MgCp2 adsorbed on bare Cu2O(111) (molecularly adsorbed at 0.81 per nm²) was studied in r²SCAN+rVV10 (remark: partly dissociated, with a bond stretched by over 18%; a bond of the surface opens), where its shortest bond from adsorbate C to surface Cu equals 1.99 Å, its shortest bond from adsorbate Mg to surface O equals 1.95 Å, its largest change in Mg-C bond length on adsorption equals 1.133 Å, its largest change in C-C bond length on adsorption equals -0.038 Å and its largest change in C-H bond length on adsorption equals 0.013 Å.